First-principles data

r2SCAN+rVV10 gives TlNbO3 (R3m) a total magnetic moment per atom of 0.00 μB per atom.
r2SCAN gives AgC2O2 (C2/m, no. 12) a cell volume per atom of 12.5 Å^3/atom.